Calculated properties

Within PBEsol ΔSCF on r²SCAN+rVV10 geometries, a C atom (in C3H7Cl2Si; bonded to 2 H, C and Si) of the adsorbed product of the step O-H* + Si(nPr)Cl3 → O-Si(nPr)Cl2* + HCl on α-cristobalite SiO2(101) surface with 4.9 single silanol groups per nm² (adsorbate coverage of 0.61 per nm²) (remark: its lab check passed, but had no case like this; the product may have lower forms) is found to have a C 1s core-level binding energy (CLBE, from the surface's pre-adsorption vacuum level, aligned to one measured peak) of 290.25 eV.